Simulation summary

Crystal; Space group; Functional; Result
SmZr2F11; Ibam; r2SCAN; low-frequency dielectric constant 8.0
rock-salt scandium monoantimonide; Fm-3m; r2SCAN; room-temperature resistivity 16.8 uOhm cm